Calculated properties

- Cu4Al (P2_13), biaxial ε∥ = +1%, (110) plane: GGA-PBEsol energy relative to the unstrained structure 1.599 meV atom⁻¹, average in-plane stress (σxx + σyy)/2 (tensile > 0) 2.145 GPa
- Hf3Br2Cl4 (P3m1), biaxial ε∥ = -2.25%, (0001) plane: r²SCAN+D3(BJ) (remark: doubtful: two programs disagree under rev-vdW-DF2) energy relative to the unstrained structure 14.03 meV atom⁻¹
- Pd5AuAgIn5 (Cm), biaxial ε∥ = -1%, (100) plane: PET-OMAD-S (machine-learned potential) energy relative to the unstrained structure 2.242 meV atom⁻¹, average in-plane stress (σxx + σyy)/2 (tensile > 0) -1.818 GPa
- RuCoSi (P4/nmm), (001)-plane biaxial strain: +3%, cell clamped out of plane: SevenNet-l3i5 (machine-learned potential) energy relative to the unstrained structure 23.51 meV atom⁻¹, average in-plane stress (σxx + σyy)/2 (tensile > 0) 10.48 GPa
- Ag4Cu3Al (I4/mmm), +2.4% uniaxial strain along [001]: SevenNet-0 (machine-learned potential) energy relative to the unstrained structure 0.990 meV atom⁻¹, uniaxial stress σ (positive in tension) 0.904 GPa
- BaFePtP2 (F222), uniaxially strained by -1.5% along [110]: CHGNet 0.3.0 (machine-learned potential) energy relative to the unstrained structure 0.597 meV atom⁻¹, uniaxial stress σ (positive in tension) -0.526 GPa
- Zr2Pt2Te3Se5 (Pm), uniaxially strained by +1.6% along [010], zero transverse strain: BEEF-vdW energy relative to the unstrained structure 2.027 meV atom⁻¹, uniaxial stress σ (positive in tension) 1.459 GPa
- CS2 (Pa-3), -1.6% biaxial strain in the (001) plane: SevenNet-l3i5+D3(BJ) (machine-learned potential) energy relative to the unstrained structure -0.044 meV atom⁻¹, average in-plane stress (σxx + σyy)/2 (tensile > 0) 0.061 GPa